DFT results

| Compound | Case | Theory | Remark | Gibbs free energy of reaction at 25 °C with each gas at 1 bar [eV] | Gibbs free energy of reaction at 400 °C with each gas at 1 bar [eV] | Gibbs free energy of reaction at 900 °C with each gas at 1 bar [eV] |
|---|---|---|---|---|---|---|
| amorphous silicon oxycarbide with 9% C and no H (modelled as Si42C10O64) | reaction Si-C + CH3OH → Si-OCH3 + H-C of one molecule with one Si-C bond, at one 1.97 Å bond picked for a low product, with the attacked Si bonded to 3 O and 1 C, and the leaving C to 4 Si at angles of 100°, 110° and 111° to the bond | r2SCAN+rVV10 | this method missed its lab check on reaction energies; the glass is a bond-switching model | -2.17 | -1.51 | -0.69 |
| amorphous Ta3N5 | reaction Ta-N + HCl → Ta-Cl + H-N of one molecule with one Ta-N bond, at one 1.89 Å bond picked for a low transition state, with the attacked Ta bonded to 5 N, and the leaving N to 3 Ta at angles of 93° and 172° to the bond | r2SCAN+rVV10 | this method missed its lab check on reaction energies; a learned potential made the glass; other bonds change too; the search is unsure in glasses with a metal; the molecule splits at another bond first; the attacked bond doesn't fully break | 0.73 | 1.35 | 2.15 |
| InGaZnO4 (amorphous) | reaction Ga-O + CH3OH → Ga-OCH3 + H-O of one molecule with one Ga-O bond, one site chosen for a low-lying TS, bond length 1.91 Å, attacked Ga neighbors: 5 O, leaving O neighbors: 2 Ga + 1 In, angles to the bond: 104°, 105° | r2SCAN+rVV10 | this method missed its lab check on reaction energies; a learned potential made the glass; other bonds change too; the search is unsure in glasses with a metal | 1.15 | 1.92 | 2.91 |
| amorphous SiO2 with one OH group to six Si (modelled as Si36O75H6) | reaction Si-O + H2S → Si-SH + H-O of one molecule with one Si-O bond, at one 1.61 Å bond picked as typical, with the attacked Si bonded to 4 O, and the leaving O to 2 Si at an angle of 156° to the bond | r2SCAN+rVV10 | this method missed its lab check on reaction energies; the glass is a bond-switching model | 1.82 | 2.41 | 3.15 |
| Si2N2O (amorphous) | reaction Si-O + CH3OH → Si-OCH3 + H-O of one molecule with one Si-O bond, one typical bond, r = 1.64 Å, θ(Si–O–Si) = 114°, nearest neighbors of attacked Si: 1 O and 3 N, of leaving O: 2 Si | r2SCAN+rVV10 | this method missed its lab check on reaction energies; a learned potential made the glass; other bonds change too; the attacked bond doesn't fully break | 3.27 | 4.07 | 5.10 |
| amorphous Hf2Si2O5N2 | reaction Hf-O + NH3 → Hf-NH2 + H-O of one molecule with one Hf-O bond, at one 2.33 Å bond picked as typical, with the attacked Hf bonded to 5 O and 2 N, and the leaving O to 1 Si and 2 Hf at angles of 87° and 108° to the bond | r2SCAN+rVV10 | this method missed its lab check on reaction energies; a learned potential made the glass; other bonds change too; the search is unsure in glasses with a metal; the attacked bond doesn't fully break | 1.50 | 2.15 | 2.98 |
| non-crystalline SiOCN with 11 atom % H (represented by Si40O40N18C10H14) | reaction Si-O + HCl → Si-Cl + H-O of one molecule with one Si-O bond, one typical bond, r = 1.62 Å, θ(Si–O–Si) = 120°, nearest neighbors of attacked Si: 3 O and 1 N, of leaving O: 2 Si | r2SCAN+rVV10 | this method missed its lab check on reaction energies; the glass is a bond-switching model; the attacked bond doesn't fully break | 2.02 | 2.61 | 3.37 |
| As2Se3 (amorphous) | reaction Se-Se + H2O → Se-OH + H-Se of one molecule with one Se-Se bond, representative 2.37 Å Se–Se bond, attacked Se with 1 Se + 1 As neighbours, leaving Se with 1 Se + 1 As at 101° to the bond | r2SCAN+rVV10 | this method missed its lab check on reaction energies; a learned potential made the glass | 1.51 | 2.06 | 2.76 |
| borophosphosilicate glass with three B and two P to 14 Si (modelled as Si28B6P4O75) | reaction B-O + H2S → B-SH + H-O of one molecule with one B-O bond, at one 1.36 Å bond picked for a low product, with the attacked B bonded to 3 O, and the leaving O to 1 B and 1 Si at an angle of 149° to the bond | r2SCAN+rVV10 | this method missed its lab check on reaction energies; the glass is a bond-switching model; other bonds change too | 0.50 | 1.11 | 1.86 |